When a neutral H interstitial in wurtzite AlN [P63mc] (36-atom cell, Al-rich) is calculated with revPBE (remark: doubtful: it includes the strain energy of another functional's geometry), the ΔE_f is 2.95 eV.

When an O_i^{×} center in Te6O11Br2 [Cmcm] (38-atom cell, chemical potentials of the pure elements) is calculated with r²SCAN+D3(BJ) (remark: doubtful: it includes the strain energy of another functional's geometry), the ΔE_f is 2.14 eV.

We ran PBE on a v_Ti^{×} center (site 2 of 3) in ordered Hf0.25Ti0.75O2 [P2] (24-atom cell, chemical potentials of the pure elements) and found that its ΔE_f is 14.98 eV.

We ran r2SCAN on an Al_Ga^{×} center in GaAlO3 [R-3] (40-atom cell, chemical potentials of the pure elements) and found that its ΔE_f is -3.01 eV.

We ran PBEsol on a Hg_i^{×} center in beta-HgS (32-atom cell, Hg-rich growth conditions) (remark: doubtful: the cell, or its vacuum, may be too small for this result) and found that its ΔE_f is 2.36 eV.

We ran PBEsol on a Pb_Te^{×} center in rock-salt PbTe [Fm-3m] (32-atom cell, Te-rich growth conditions) and found that its ΔE_f is 2.86 eV.

We ran MACE-MPA-0 (machine-learned potential) on a W_Al^{×} center (site 6 of 7) in WAl4 [P1] (30-atom cell, W-rich growth conditions) and found that its ΔE_f is 0.79 eV.

When a v_Hg^{×} center in CdHgPI [Pmm2] (32-atom cell, chemical potentials of the pure elements) is calculated with PBEsol, the ΔE_f is 2.23 eV.

When a Cr_i^{×} center in GeCrTe3 [R-3] (30-atom cell, chemical potentials of the pure elements) is calculated with rev-vdW-DF2, the ΔE_f is 0.90 eV.

When a neutral O interstitial in Al2Pd3 [I4/mmm] (25-atom cell, Al-rich) is calculated with MACE-MPA-0 (machine-learned potential), the ΔE_f is -0.99 eV.

We ran PBEsol on a neutral Nb vacancy (site 1 of 2) in Ti4Nb3Al9 [P4/mmm] (32-atom cell, from the pure elements) and found that its ΔE_f is 1.65 eV.

We ran PET-OMAD-S (machine-learned potential) on a Cu_i^{×} center in Cu2TlTe2 [I4/mmm] (25-atom cell, chemical potentials of the pure elements) and found that its ΔE_f is 0.27 eV.